Task: estimate the hybrid DFT (HSE06) result for K on Y's site in rhombohedral YOF (R-3m) (remark: this charge state isn't settled).
Answer: nearest-neighbour K–F distance, charge state -1 2.44 angstrom and K dopant offset from the lattice site at q = -1 0.21 angstrom